Task: estimate the r2SCAN meta-GGA result for HfZr$_{2}$GeO$_{8}$ (space group Amm2).
Answer: volume per atom 11.0 Å^3/atom